Calculated properties

Cd2Zr (I41/amd, No. 141) was studied in PET-OMat-S (machine-learned potential), where its Hill shear modulus equals 31.55 GPa, its VRH Young's modulus equals 83.87 GPa, its C11 equals 104.5 GPa, its C12 equals 75.00 GPa, its C13 equals 69.00 GPa and its C33 equals 102.1 GPa.